Calculated properties

With r2SCAN+rVV10, we obtain for the band of the bend of OH bonded to Al and Si (the higher in wavenumber of 2 such; one mode per cell) at the reacting site after the step O-SiMe3* + AlMe3 → O-AlMe2* + SiMe4 (earlier: SiMe3(NMe2) binds at O-H and loses NMe2 as HNMe2) on (101) surface of α-cristobalite SiO2 with 4.9 Q³ silanols/nm² (1.6 nm² supercell) (remark: such values missed their lab check in r2SCAN+rVV10; the product may have lower forms) a harmonic wavenumber of 1172 cm-1.